Q: What does HSE06 on r2SCAN geometries give for a Zn atom (bonded to 4 O; 3.60 Å from the defect) at interstitial H (charge -1; as H on metal; nearest metals Zn at 1.8 Å, In at 2.0 Å, In at 2.1 Å, Zn at 2.9 Å and Zn at 2.9 Å) in amorphous oxide of In and Zn in the atomic ratio 1:2 (remark: such values missed their lab check; a learned potential made the glass; usually not the lowest form at this charge; includes a lasting rearrangement of the glass)?
A: The C_Q(⁶⁷Zn) is 28.5 MHz.

Q: What does DFT (r2SCAN) give for a Zn atom (bonded to 4 O; 3.44 Å from the defect) (the higher in coupling of 2 such) at an O vacancy holding two H (charge +2; as one H on metal and a hydroxyl; the missing O was bonded to 2 Ga and 1 Zn; nearest metals Zn at 1.7 Å, Ga at 1.8 Å, Ga at 3.0 Å, Ga at 3.1 Å and Ga at 3.6 Å) in amorphous oxide of Ga and Zn in the atomic ratio 1:1 (remark: such values missed their lab check; a learned potential made the glass; includes a lasting rearrangement of the glass)?
A: The C_Q(⁶⁷Zn) is 22.9 MHz and the quadrupolar asymmetry parameter η_Q is 0.39.

Task: estimate the DFT (r2SCAN) result for a Zn atom (bonded to 4 O; 2.43 Å from the defect) at interstitial H (charge -1; as a hydroxyl; nearest metals Zn at 2.2 Å, Zn at 2.4 Å, Zn at 2.4 Å, Zn at 2.5 Å and Zn at 2.6 Å) in amorphous oxide of Ga and Zn in the atomic ratio 1:2 (remark: such values missed their lab check; a learned potential made the glass; metals trap two of the electrons, and in HSE06 such forms are almost never as stable as charge +1; includes a lasting rearrangement of the glass; the sign means little, as η is near 1).
Answer: C_Q(⁶⁷Zn) 24.4 MHz and quadrupolar asymmetry parameter η_Q 0.96

Task: estimate the DFT (r2SCAN) result for a Zn atom (bonded to 4 O; 3.82 Å from the defect) at an O vacancy (charge 0; the missing O was bonded to 4 Zn; nearest metals Zn at 1.7 Å, Zn at 1.8 Å, Zn at 1.9 Å, Zn at 2.1 Å and Zn at 3.2 Å) in amorphous oxide of In and Zn in the atomic ratio 1:5 (remark: such values missed their lab check; a learned potential made the glass; it may ionize in a larger cell).
Answer: C_Q(⁶⁷Zn) 25.3 MHz and quadrupolar asymmetry parameter η_Q 0.61

Q: What does HSE06 on r2SCAN geometries give for a Zn atom (bonded to 4 O; 3.06 Å from the defect) at an O vacancy (charge +2; the missing O was bonded to 1 In and 3 Zn; nearest metals Zn at 1.9 Å, Zn at 2.1 Å, In at 2.5 Å, Zn at 2.6 Å and Zn at 3.1 Å) in a-InGaZnO (In:Ga:Zn = 2:1:3) (remark: such values missed their lab check; a learned potential made the glass)?
A: The C_Q(⁶⁷Zn) is -13.2 MHz.

Task: estimate the DFT (r2SCAN) result for a Zn atom (bonded to 4 O; 3.48 Å from the defect) at interstitial H (charge +1; as a hydroxyl; nearest metals Zn at 2.3 Å, Zn at 2.4 Å, Zn at 2.5 Å, Ga at 2.8 Å and Zn at 2.8 Å) in a-InGaZnO (In:Ga:Zn = 1:3:6) (remark: such values missed their lab check; a learned potential made the glass).
Answer: C_Q(⁶⁷Zn) 16.5 MHz and quadrupolar asymmetry parameter η_Q 0.15